Calculations on the reaction [C4H9S]* + AlH3(NMe3) → [C4H9S]AlH3* + NMe3 (AlH3(NMe3) = trihydrido(trimethylamine)aluminium) at a full inhibitor layer of butanethiol (bound by BuSH → C4H9S* + ½ H2; 6.1 per nm²) on clean (111) surface of copper (1.48 nm² surface unit cell, gas-phase pressure of 10 Pa) with transition-state theory on optB88-vdW//r2SCAN+rVV10 (remark: not checked against measurements; a higher saddle may lie on the way; with estimated vibrations) yield a log10 of the first-order rate constant for reaction of the adsorbed species, in s⁻¹, at 250 °C of -11.6. Calculations on the reaction [C4H9S]* + Ru(EtCp)2 → EtCp* + [C4H9S]Ru(EtCp) (Ru(EtCp)2 = bis(ethylcyclopentadienyl)ruthenium) at a full inhibitor layer of butanethiol (bound by BuSH → C4H9S* + ½ H2; 5.3 per nm²) on O-precovered W(110) (θ = 0.5 ML, threefold hollows, 2×1 structure) (lateral cell area: 1.70 nm²) with r2SCAN+rVV10 (remark: not checked against measurements; an inhibitor lifts off the surface, over an unknown barrier; from a constrained structure, not a true saddle) yield an energy of the transition state with respect to the separated reactants of 6.21 eV and a surface reaction barrier starting from the adsorbed state of 6.86 eV. Calculations on the reaction O-H* + Hf(OiPr)4 → O-Hf(OiPr)3* + iPrOH (Hf(OiPr)4 = tetraisopropoxohafnium) at a full inhibitor layer of bis(dimethylamino)dimethylsilane (bound by SiMe2(NMe2)2 + H* → SiC4H12N* + C2H7N; 1.7 per nm²) on amorphous HfO2 with 6.7 OH/nm² (1.19 nm² surface unit cell, gas-phase pressure of 10 Pa) with transition-state theory on HSE06-D3(BJ)//r2SCAN+rVV10 (remark: not checked against measurements; a surface atom is drawn up, over an unknown barrier; from a constrained structure, not a true saddle; one patch of a glass that a learned potential made; the top may be a constrained point on the way into the layer; with estimated vibrations) yield a log10(k_rev/s⁻¹) at 250 °C of 9.0 and a log10 of the probability of reaction per gas-surface collision at 250 °C of -11.7. Calculations on bis(ethylcyclopentadienyl)ruthenium adsorbed on a full inhibitor layer of 1-hexene (bound by BuCHCH2 → C6H11* + ½ H2; 4.4 per nm²) on bare Ru(0001) (1.57 nm² cell) with r2SCAN+rVV10 (remark: not checked against measurements) yield a non-dissociative adsorption energy (negative if bound) of -0.80 eV.